compound  symmetry  case  theory  remark  result
GaSiTe₄  I4̄  -  r2SCAN meta-GGA  -  electronic density of states near the Fermi level (within about 0.4 eV) 0.620 states/eV per atom
lanthanum bismuth oxide La₂BiO₂  I4/mmm  -  HSEsol  -  electronic density of states near the Fermi level (within about 0.4 eV) 0.142 states/eV per atom
intermetallic Ca₂AgIn₈  P4/mmm  silicon at the indium position (site 2 of 3), 1 in 32  BEEF-vdW  -  electronic density of states near the Fermi level (within about 0.4 eV) 0.445 states/eV per atom
TaSe2  P-6m2  Y substituting for Ta (site 3 of 3), 6.25% Y  mBEEF  doubtful: the cells may differ in a second way, such as a distortion that only some of them made, so their differences needn't come from the stated change  electronic density of states near the Fermi level (within about 0.4 eV) 0.534 states/eV per atom
intermetallic Pt₇Cu  Fm3̄m  palladium at the copper position, 1 in 4  DFT (PBEsol)  -  electronic density of states near the Fermi level (within about 0.4 eV) 1.272 states/eV per atom
CaPtP  P213  neutral O interstitial, 24-atom cell  r2SCAN meta-GGA  -  electronic density of states near the Fermi level (within about 0.4 eV) 0.327 states/eV per atom
LuPd2Si2  I4/mmm  Cu substituting for Pd, 1 in 10  r2SCAN meta-GGA  -  electronic density of states near the Fermi level (within about 0.4 eV) 0.424 states/eV per atom
C40 TaSi2  P6422  Sb substituting for Ta, 11.1% Sb  DFT (PBEsol)  -  electronic density of states near the Fermi level (within about 0.4 eV) 0.316 states/eV per atom
intermetallic Sc₃Ir₂Ga₃  P31m  -  OFR2  -  electronic density of states near the Fermi level (within about 0.4 eV) 0.603 states/eV per atom
tantalum vanadium germanide TaVGe  P6̄2m  titanium at the vanadium position, 1 in 9  HSE06 hybrid DFT  -  electronic density of states near the Fermi level (within about 0.4 eV) 0.201 states/eV per atom; spin polarization near EF 3.74 %; total spin moment ms of the cell 11.92 μ_B; max. atomic spin moment ms 1.723 μ_B
cerium nickel boride CeNi₄B  P6/mmm  -  HSE06 hybrid DFT  -  electronic density of states near the Fermi level (within about 0.4 eV) 0.510 states/eV per atom
intermetallic TiV  P4/nmm  zirconium at the titanium position, 1 in 16  r2SCAN meta-GGA  -  electronic density of states near the Fermi level (within about 0.4 eV) 1.463 states/eV per atom
intermetallic PtAuAl₄  P4/mmm  lead at the aluminum position, 1 in 16  DFT (PBEsol)  -  electronic density of states near the Fermi level (within about 0.4 eV) 0.355 states/eV per atom
Pt₂Se₅Ta₂Te₃  P3m1  bromine at the selenium position (site 5 of 5), 1 in 20  r2SCAN+D3(BJ)  -  electronic density of states near the Fermi level (within about 0.4 eV) 0.402 states/eV per atom
NO₂Zr₆  Pnnm  -  DFT (PBEsol)  -  electronic density of states near the Fermi level (within about 0.4 eV) 0.601 states/eV per atom; shear modulus (VRH average) 102.2 GPa; polycrystalline Young's modulus (Hill) 255.6 GPa; polycrystalline Poisson's ratio ν (Hill average) 0.250; polycrystalline longitudinal sound velocity 6.609 km/s; vt (polycrystal) 3.814 km/s
intermetallic Hf₃Zr₃GaBi₂  P6̄2m  -  vdW-DF3-opt2  -  electronic density of states near the Fermi level (within about 0.4 eV) 0.450 states/eV per atom
cobalt nickel silicide Co₂Ni₃Si₁₀  Immm  -  DFT (PBEsol)  -  electronic density of states near the Fermi level (within about 0.4 eV) 0.178 states/eV per atom
intermetallic WPt₆Cu  P4/mmm  gold at the copper position, 1 in 4  HSEsol  -  electronic density of states near the Fermi level (within about 0.4 eV) 0.477 states/eV per atom
tantalum tungsten molybdenum silicide Ta₂W₂MoSi₁₀  Fmm2  -  HSE06 hybrid DFT  -  electronic density of states near the Fermi level (within about 0.4 eV) 0.174 states/eV per atom
AsS₃Sc₄  I4/mmm  neutral scandium monovacancy (next to 1 As and 5 S), 32-atom cell  r2SCAN+rVV10  -  electronic density of states near the Fermi level (within about 0.4 eV) 0.407 states/eV per atom
C₂N₄Nb₅W  Imm2  neutral niobium monovacancy (site 3 of 3), 24-atom cell  r2SCAN+SOC  -  electronic density of states near the Fermi level (within about 0.4 eV) 0.349 states/eV per atom
Ti5Mo3N4  Pmm2  neutral Ti interstitial, 24-atom cell  GAM  -  electronic density of states near the Fermi level (within about 0.4 eV) 0.632 states/eV per atom
Y2AuZn  P4/mmm  neutral Au vacancy, 32-atom cell  DFT (PBEsol)  -  electronic density of states near the Fermi level (within about 0.4 eV) 0.770 states/eV per atom
intermetallic VPt₃  Pm3̄m  magnesium at the platinum position, 8.33% Mg  DFT (PBEsol)  -  electronic density of states near the Fermi level (within about 0.4 eV) 0.923 states/eV per atom; spin polarization near EF 74.60 %; total spin moment ms of the cell 6.399 μ_B; max. atomic spin moment ms 1.578 μ_B